DFT results

According to PET-OMat-S (machine-learned potential), a neutral Co interstitial in Au2Co3Ta2 (space group R-3m) (28-atom cell, from the pure elements) has a ΔE_f of 0.28 eV. According to HSE06, a neutral Te vacancy in MgSeTeZn (space group R3m) (28-atom cell, from the pure elements) (remark: doubtful: it includes the strain energy of another functional's geometry) has a ΔE_f of 2.77 eV. At the HSE06 level, neutral Al on the Mo site (next to 9 Al and 3 Co) in Al9CoMo2 (space group P1) (36-atom cell, from the pure elements) (remark: doubtful: it includes the strain energy of another functional's geometry) shows a ΔE_f of -1.92 eV. According to PBEsol, neutral In on the Zr site in GeInZr4 (space group P4/mcc) (24-atom cell, from the pure elements) has a ΔE_f of 0.88 eV. At the r2SCAN+D3(BJ)-ATM level, neutral Sc on the Pt site (next to 2 Si) in Pt7Sc3Si4 (space group P-1) (28-atom cell, from the pure elements) (remark: doubtful: it includes the strain energy of another functional's geometry) shows a ΔE_f of 0.66 eV. At the HSE06 level, neutral Pt on the Zn site in LaPt2Zn4 (space group P42/mnm) (28-atom cell, from the pure elements) (remark: doubtful: it includes the strain energy of another functional's geometry) shows a ΔE_f of -0.58 eV. According to LDA, a neutral Ga vacancy (site 1 of 4) in Ga4In4SeTe7 (space group Pm) (32-atom cell, from the pure elements) (remark: doubtful: it includes the strain energy of another functional's geometry) has a ΔE_f of 1.65 eV. At the r²SCAN level, a neutral S vacancy in Ga2S2Se (space group I41md) (40-atom cell, from the pure elements) shows a ΔE_f of 2.58 eV.